Simulation summary

formula & space group & case & method & remark & electron affinity χ [eV] \\
\hline
NbOI2 & C2 & sheet, 2 layers & r²SCAN+rVV10 & - & 4.40 \\
HfSnO4 & Cmmm & (100) surface, 10.3 Å film & HSE06@PBE & - & 5.87 \\
monoclinic Al6As2PSb3 & Cm, monoclinic & (010) surface plane, d_slab = 18.7 Å & PW91 & - & 4.27 \\
rhombohedral Ga2Al3P4As & R3m, rhombohedral & (11-20) surface plane, d_slab = 7.8 Å & r²SCAN+rVV10 & - & 4.29 \\
trigonal ordered PtSe0.25S1.75 & P3m1, trigonal & free-standing 2D crystal, 1 monolayer & PBE+D3(BJ) & doubtful & 4.60 \\
KAsF6 & R-3 & (11-20) surface, 7.4 Å film & GGA-PBEsol & - & 4.30 \\
tetragonal Na3Cu2F5 (sodium copper fluoride) & I4/mmm, tetragonal & (110) surface plane, d_slab = 4.8 Å & PBE+U+D3(BJ) & - & 3.04 \\
phenacite-type Ge3N4 & - & (0001) surface plane, d_slab = 6.2 Å & PBE0@PBE & - & 4.57 \\
rhombohedral InTe (indium telluride) & R3m, rhombohedral & free-standing 2D crystal, number of layers: 2 & r²SCAN+D3(BJ) & doubtful & 3.95 \\
Na2HCl & R-3m & (11-20) surface, 7.4 Å film & GGA-PBE & - & 1.50 \\
orthorhombic ordered Ga0.2Al0.8As & Imm2, orthorhombic & (100) surface plane, d_slab = 4.1 Å & GGA-PBEsol & - & 3.73 \\
orthorhombic CsPbBr3 & Pnma & (010) surface, 6.8 Å film & revTPSS & - & 2.21 \\